With BEEF-vdW + harmonic transition-state theory on rescaled rev-vdW-DF2 geometries and vibrations, we obtain for N diffusing outward at the Ta(110) surface (nitrogen at 1.6 atoms per nm², moving from its lowest energy minimum at depths of 2.15 to 4.3 Å to its lowest at depths up to 2.15 Å) a log₁₀(k/s⁻¹) at 200 °C of -6.9, a log₁₀(k/s⁻¹) at 300 °C of -3.4 and a log₁₀(k/s⁻¹) at 400 °C of -0.9. With DFT (r2SCAN), we obtain for an In atom (bonded to 5 O; 3.08 Å from the defect) at interstitial H (charge -1; as a hydroxyl; nearest metals Zn at 2.5 Å, In at 2.7 Å, Ga at 2.7 Å, Ga at 2.9 Å and Ga at 3.0 Å) in amorphous In-Ga-Zn oxide (In:Ga:Zn = 2:1:2) (remark: such values missed their lab check, which had only other elements; a learned potential made the glass; it may ionize in a larger cell; metals trap two of the electrons, and in HSE06 such forms are almost never as stable as charge +1; includes a lasting rearrangement of the glass) a ¹¹⁵In NMR quadrupolar coupling parameter C_Q of 226 MHz and a η_Q of 0.40. With B2GP-PLYP-D3(BJ)//ωB97X-D3(BJ), we obtain for the gas-phase dissociative ionization e⁻ + Mo(NtBu)Me → Mo(NtBu) + CH3⁺ + 2 e⁻ (remark: not checked against measurements; a ground state's spin is unsure; spin-contaminated) a thermodynamic energy threshold E_thr at 0 K of 12.60 eV. With DFT (r2SCAN), we obtain for a silicon vacancy defect (Vac_Si) in PdSi (palladium monosilicide) (space group Pnma) (remark: not checked against measurements) a pressure derivative of the migration enthalpy, ∂H_m/∂p, for hops along c of 4.8 Å3, a harmonic TST attempt frequency (Vineyard) for hops along c of 6.0 THz and a magnitude of the imaginary frequency at the saddle point along c of 2.7 THz. Calculations on the gas-phase reaction AlMe2(dmp) → AlMe2 + dmp (dmp: 3-dimethylaminopropyl) with ωB97M-V//PBE0-D3(BJ) (remark: not checked against measurements) yield a bond dissociation enthalpy, ΔH_298 of 441.5 kJ/mol, a reaction Gibbs free energy at 298 K and 1 bar of 375 kJ/mol, a reaction Gibbs free energy at 500 K and 1 bar of 330 kJ/mol and a reaction Gibbs free energy at 700 K and 1 bar of 287 kJ/mol. Calculations on the conversion of HF and Si(OH)(AsH2)(SiH3)2 to SiF(OH)(AsH2)(SiH3) and SiH4 in an aqueous medium (undissociated solutes at 1 mol L⁻¹ in pure water, no explicit solvent molecules) with ωB97M-V/SMD//B3LYP-D4 (remark: checked against only a few measurements; the continuum hydrates HF too weakly) yield a Δ_rG(25 °C) of -140.8 kJ/mol and a reaction energy (electronic, no ZPE or thermal corrections) of -134.0 kJ/mol. Calculations on (Gd, Ce)-codoped Pbcn HfO2 with 6.25% Gd and 3.12% Ce on the cation sublattice and 1.56% compensating vacancies on the O sublattice (cell and ions relaxed to zero stress, single Hf29Gd2CeO63 SQS cell) with r2SCAN+rVV10 yield an ECN of Gd of 6.3, a d_mean(Gd), bond length of 2.313 Å, an ECN of Hf of 5.7, a d_mean(Hf), bond length of 2.076 Å, an ECN of Ce of 6.3 and a d_mean(Ce), bond length of 2.268 Å. With B3LYP-D4/C-PCM with 12 explicit outer waters, we obtain for aqueous-phase [Rh(OH)4(H2O)2]− (octahedral, S = 0) an average Rh–OH bond length of 2.038 Å, a ⟨r(Rh–OH2)⟩ of 2.122 Å, an average number of hydrogen bonds donated to outer-sphere water molecules of 6.7 and a mean number of HOH···solute hydrogen bonds from the outer waters of 8.7. Calculations on silicon dangling bond with two Si neighbors and one O neighbor, near the interface between Si(001) and HfO2 (0.6 Å into the Si from interface 2, the lower (001) face of Si against HfO2, total charge 0, reaction: Si-H → bare Si + H in a nearby bond) with r2SCAN + transition-state theory with a kT/h prefactor (remark: one path at one site in one model; the same calculation in HSE06 missed its lab check) yield a log10 of the forward rate constant (s⁻¹) from the ZPE-corrected barrier at 125 °C of -19.2, a log10 of the forward rate constant (s⁻¹) from the ZPE-corrected barrier at 400 °C of -5.8, a log10 of the ZPE-corrected reverse rate constant in s⁻¹ at 125 °C of 7.5 and a log10 of the ZPE-corrected reverse rate constant in s⁻¹ at 400 °C of 9.9. Calculations on Al–Cl scission in adsorbed Al(N(CH3)2)2Cl yielding surface-bound Al(N(CH3)2)2 and Cl fragments on Al/Rh-terminated RhAl(110) with harmonic transition-state theory on rev-vdW-DF2 (remark: this method missed its lab check on barriers) yield a base-10 logarithm of the forward reaction rate constant in s⁻¹ at 200 °C of 8.8, a base-10 logarithm of the forward reaction rate constant in s⁻¹ at 300 °C of 9.7, a base-10 logarithm of the forward reaction rate constant in s⁻¹ at 400 °C of 10.4, a base-10 logarithm of the per-site reverse rate constant in s⁻¹ at 300 °C and unit coverages of 10.6 and a log10 of the reactive sticking coefficient at 300 °C of 0.0. Calculations on Al(N(CH3)2)(acac) adsorbed on Al/Ir-terminated IrAl(110) (acac: acetylacetonate) with rev-vdW-DF2 (remark: this method missed its lab check) yield an E_form (ref. Al(s), CH4(g), H2O(g), NH3(g), H2(g)) of 2.44 eV. With ωB97M-V/SMD//B3LYP-D4, we obtain for the Si-C bond-breaking step in wet etching of low-k OSG (modeled by the Si(OSiH3)(OH)2-CH3 cluster) by aqueous F⁻ (microsolvated by 3 extra waters, 1 mol/L etchant, associative route) (remark: this method missed its lab check) a gas-phase electronic contribution to ΔG‡ at 25 °C of 12.9 kJ/mol, a continuum solvation component of the Gibbs free energy barrier at 25 °C of 89.3 kJ/mol, a ΔZPE‡ at 25 °C of 2.4 kJ/mol, a thermal enthalpy contribution to the Gibbs free energy of activation at 25 °C of -3.8 kJ/mol and an entropy term (-TΔS) of the free energy barrier at 25 °C of 63.4 kJ/mol. Calculations on a pair of neutral He and Ir atoms in vacuum (lowest electronic state obtained, classical binary collision, repulsive part of the potential only, helium on iridium at rest, incident energy in the lab frame) with scalar-relativistic r2SCAN (remark: not checked against measurements) yield a nuclear stopping cross section at 102 eV of 6.81 eV Å², a nuclear stopping cross section at 306 eV of 11.1 eV Å², a nuclear stopping cross section at 1021 eV of 16.2 eV Å² and a nuclear stopping cross section at 3062 eV of 19.6 eV Å². With ωB97M-V/SMD//B3LYP-D4, we obtain for the aqueous reaction of HCl with NbO(OH)2-NHNbO(OH)2 (a model cluster for the oxidised surface of niobium nitride) that breaks the Nb–N bond (3 more waters included explicitly, 1 mol dm⁻³ etchant with its components already associated, metal first takes up the new ligand) (remark: this method missed its lab check; no saddle was found, so a constrained structure stands in for it; includes the metal's uptake of water; the metal may hold too few waters; forms with a further bridge, which can be much lower, were left out) an E_el(TS2, Nb–N cleavage) − E_el(separated reactants) of -129.9 kJ/mol. Calculations on a Cl atom (in Cl3Si; bonded to Si; one of 3 alike) of reacted SiCl4 (split into Cl3H2NSi (with NH2 from the slab, with no bond to the surface) and Cl (on Al)) on AlN(0001), with NH2 on three in four of the top Al atoms and NH3 on the rest (coverage 1.00 per nm²) with r2SCAN+rVV10 (remark: the slab has an unscreened polarization field; other products may be lower) yield a bond length d(Cl-Si) of 2.03 Å and a z coordinate relative to the highest non-hydrogen atom of the slab without adsorbate of 5.8 Å. Calculations on a surface Hf atom (bonded to 6 O, and to F of the adsorbate; 1.4 Å below the adsorbate-free surface's top heavy atom) beside intact adsorbed hexafluoroacetylacetone (enol) on OH-terminated amorphous HfO2 (6.7 OH nm⁻²) (0.84 nm⁻² coverage) with PBEsol ΔSCF on r2SCAN+rVV10 geometries (remark: its lab check passed, but had no case like this; one small patch, and a learned potential made the glass; at best metastable, as a reacted form is lower; a bond of the surface opens; less sure for a transition metal in a compound) yield a binding energy offset of the hafnium 4f7/2 photoemission peak from the substrate's own peak of 0.85 eV.